Simulation summary

ScAl7N8 (space group Cm, no. 8), Sc-site Cr, chemically ordered alloy
functional: r2SCAN meta-GGA
distance from the Cr atom to its nearest neighbour, N (charge +3): 1.76 Å
displacement of the Cr atom from the lattice site (charge +3): 0.04 Å

β-silicon nitride, Si-site Cr
functional: HSE06 hybrid DFT
distance from the Cr atom to its nearest neighbour, N (charge -2): 1.94 Å
displacement of the Cr atom from the lattice site (charge -2): 0.05 Å

BN (space group F-43m), Cr on B's site
functional: DD-RSH-CAM
remark: this charge state isn't settled
distance from the Cr atom to its nearest neighbour, N (charge +1): 1.75 Å
displacement of the Cr atom from the lattice site (charge +1): 0.01 Å
distance from the Cr atom to its nearest neighbour, N (charge 0): 1.81 Å
displacement of the Cr atom from the lattice site (charge 0): 0.09 Å
distance from the Cr atom to its nearest neighbour, N (charge -1): 1.84 Å
displacement of the Cr atom from the lattice site (charge -1): 0.01 Å